Computed values

## LiEuO2 (Pnma), (100) surface, 11.3 Å film
r²SCAN results
net magnetization: 1.50 μ_B/atom

## NiGaSi2O6 (R3)
optB86b-vdW+SOC results
net magnetization: 0.12 μ_B/atom

## Co3Ag(11-20) (P-6m2, #187), 7.7 Å thick film
r²SCAN results
net magnetization: 1.42 μ_B/atom

## Sc2FePt(110) (P4/mmm, #123), 6.7 Å thick film
PBEsol results
net magnetization: 0.29 μ_B/atom

## Ni5Al (P-62m), (10-10) surface, 7.4 Å film
LDA results
net magnetization: 0.23 μ_B/atom

## TaMnFe2Co4As4 (Pm, #6)
rMS-RPBEl results
net magnetization: 0.93 μ_B/atom

## Cs4IrS4 (C2/m, #12)
LDA results
remark: not the ground state; doubtful: the smearing may have much effect on the result
net magnetization: 0.24 μ_B/atom

## LiMnIrO6(11-20) (P312, #149), 10.0 Å thick film
HISS results
net magnetization: 0.44 μ_B/atom

## TaFePt2 (I4/mmm, #139)
rev-vdW-DF2 results
net magnetization: 0.53 μ_B/atom

## rock-salt NpS(001), 8.1 Å thick film
PBEsol results
net magnetization: 2.05 μ_B/atom

## LiCuRuBr6 (R3, #146)
HLE16 results
net magnetization: 0.22 μ_B/atom

## Sc2MnFeCGe2 (Cm), (010) surface, 3.7 Å film
BLYP results
net magnetization: 0.45 μ_B/atom